Calculated properties

ordered Ta₀.₅Nb₀.₅O₂ (space group Cmmm) by HSE06 -> theoretical E_gap with SO coupling 0.00 eV
YAuAl₄ (space group Cmcm) by r2SCAN -> theoretical E_gap with SO coupling 0.00 eV